First-principles data

| crystal | symmetry | system | theory | remark | result |
|---|---|---|---|---|---|
| FeInO₄ | P2₁/c, no. 14 | - | MACE-MPA-0 (machine-learned potential) | - | bulk elastic modulus 125 GPa |
| Be₃S₃SeSn | Pmm2, no. 25 | - | PET-OMat-S (machine-learned potential) | without LO-TO splitting | highest Γ-point phonon frequency 592 1/cm |
| H₄NiSr₂ | I4/mmm, no. 139 | - | PBEsol | - | single-crystal elastic constant C33 78.74 GPa; single-crystal elastic constant C44 16.37 GPa; Poisson's ratio (Voigt–Reuss–Hill average) 0.252; isotropic aggregate VP 4.129 km s⁻¹; aggregate shear-wave velocity VS 2.377 km s⁻¹; elastic Debye temperature θD 328.0 K |
| ClI₅K₂Na₄ | C2/m, no. 12 | +2.4% shear strain between [010] and [001] | GLLB-SC | doubtful: the differences between the cells may be largely numerical noise or rounding | calculated minimum direct energy gap 6.696 eV |